First-principles data

formula, space group, theory, result
Co2Mn, I4/mmm, r²SCAN, maximum atomic magnetic moment μ_max 3.37 μ_B; magnetization 2.32 T; absolute spin polarisation at the Fermi level 37 %; ferromagnetic stabilization energy relative to the lowest competing magnetic order 71 meV per magnetic atom
SrLi2Te2, P-3m1, r2SCAN+rVV10, volume per atom 28.5 Å3/atom
AlBeNaO3, Cc, r²SCAN, crystal density 2.98 g/cm3; formation energy with respect to competing phases 42 meV/atom; atomization energy per atom 5.66 eV per atom
TaLiRb2O4, P2/c, r2SCAN+rVV10, volume per atom 14.3 Å3/atom
ReIrB2, P-6m2, r²SCAN, volume per atom 10.6 Å3/atom
ScCs2SbTe4, P2/m, r2SCAN+D3, theoretical band gap 1.43 eV
Al2Pt2Eu, P4/nmm, r²SCAN, maximum atomic magnetic moment μ_max 6.76 μ_B; ferromagnetic stabilization energy relative to the lowest competing magnetic order -9 meV per magnetic atom
BeLiCsO2, Pbcm, r2SCAN+rVV10, magnetic moment per atom 0.00 Bohr magnetons per atom